Calculations on Hg1 Mg1 Se4 Zn2 (P3m1) with DFT-PBEsol yield an elastic Debye temperature θ<sub>D</sub> of 209.1 K. Calculations on Y2Ni4SnSi3 (Amm2) with DFT-PBEsol yield an elastic Debye temperature θ<sub>D</sub> of 387.3 K. Calculations on La6 O1 S1 Sc2 (Fm-3m) with MACE-MPA-0 (machine-learned potential) yield an elastic Debye temperature θ<sub>D</sub> of 236.9 K. With DFT-PBEsol, we obtain for Rb1 Sb1 Te2 (R3m) an elastic Debye temperature θ<sub>D</sub> of 168.4 K. With DFT-HSE06, we obtain for As2 Cu1 Ni1 (P-3m1) an elastic Debye temperature θ<sub>D</sub> of 253.5 K. With DFT-PBEsol, we obtain for Sn1 Te1 (R3m) an elastic Debye temperature θ<sub>D</sub> of 223.9 K. Measurements on Sn1 Te1 (phase not stated) find a Debye temperature of 141 K (85 to 250 K, from 125Te recoil-free fraction, Debye model, Mössbauer recoil-free fraction). With MACE-MPA-0 (machine-learned potential), we obtain for Ca2 Ge1 O6 Si1 (Fm-3m) an elastic Debye temperature θ<sub>D</sub> of 835.5 K. With DFT-PBEsol, we obtain for Ba4SbCl5 (Immm) an elastic Debye temperature θ<sub>D</sub> of 176.2 K. With HISS, we obtain for Cs2 Si1 Zn1 (Cmcm) an elastic Debye temperature θ<sub>D</sub> of 102.8 K. With HISS, we obtain for BeHgGeSe4 (I-4) an elastic Debye temperature θ<sub>D</sub> of 244.4 K. Calculations on Cd3 Se4 Te1 Zn2 (Cm) with MACE-MPA-0 (machine-learned potential) yield an elastic Debye temperature θ<sub>D</sub> of 193.5 K. Calculations on Al1 As5 Ga4 In1 N1 (Cm) with PET-OMat-S (machine-learned potential) yield an elastic Debye temperature θ<sub>D</sub> of 326.1 K. Calculations on Ba3 S4 Sn1 (Pmm2) with AM05 yield an elastic Debye temperature θ<sub>D</sub> of 236.8 K. Calculations on Sc2CuAl (P4/mmm) with DFT-HSE06 yield an elastic Debye temperature θ<sub>D</sub> of 456.9 K. Calculations on Br1 I2 Rb3 (P-3m1) with DFT-PBEsol yield an elastic Debye temperature θ<sub>D</sub> of 118.2 K. With DFT-PBEsol, we obtain for FrPtH (Cmcm) an elastic Debye temperature θ<sub>D</sub> of 109.9 K. Calculations on Cd2Zn2S3Se (R3m) with DFT-PBEsol yield an elastic Debye temperature θ<sub>D</sub> of 255.4 K. Calculations on Ba2SH2 (P-3m1) with DFT-PBEsol yield an elastic Debye temperature θ<sub>D</sub> of 251.2 K. Calculations on Al1 Ga1 In2 Sb4 (Cm) with SevenNet-0 (machine-learned potential) yield an elastic Debye temperature θ<sub>D</sub> of 169.0 K. Calculations on S8 Ti3 Zr1 (R-3m) with DFT-PBEsol yield an elastic Debye temperature θ<sub>D</sub> of 366.5 K. Calculations on Au2TeSe (Cmc21) with PET-MAD-S 1.6 (machine-learned potential) yield an elastic Debye temperature θ<sub>D</sub> of 98.12 K. Calculations on Ca1 Ga2 Se2 Te2 (Cccm) with DFT-PBEsol yield an elastic Debye temperature θ<sub>D</sub> of 197.0 K. Calculations on S1 Sc2 Se1 (R3m) with DFT-PBEsol yield an elastic Debye temperature θ<sub>D</sub> of 466.7 K. Calculations on B3 N2 P1 (C222) with PET-MAD-S 1.6 (machine-learned potential) yield an elastic Debye temperature θ<sub>D</sub> of 1413 K.